{"formula": "Mo₂Nb₂Ta₂C₃", "sg": "C2/m", "case": "(001) surface plane, film thickness 7.0 Å", "xc": "DFT-PBE", "remark": "doubtful: it includes the strain energy of another functional's geometry", "surface energy [J/m²]": 2.31}
{"formula": "NbTaLi₂O₆", "sg": "R3", "xc": "rSCAN", "calculated bandgap [eV]": 3.95}